DFT results

Within r²SCAN-D4/SMD//B3LYP-D4, the aqueous reaction H2O2 + Si(OH)3(GeH3) → H2O + Si(OH)3(OGeH3) (undissociated molecules at 1 mol/L in pure water, no explicit solvent) (remark: checked against only a few measurements) is found to have a G(products) − G(reactants) at 25 °C of -460.3 kJ/mol.
MoO2Cl2 on the hydroxylated (-111) facet of monoclinic-phase HfO2 bearing both terminal (2.3 nm⁻²) and bridging (2.3 nm⁻²) OH (non-dissociative adsorption, θ = 0.76 nm⁻²) was studied in r²SCAN+rVV10, where its Q_Bader(adsorbate), net equals -0.19 e and its adsorption-induced vacuum level shift equals 0.50 eV.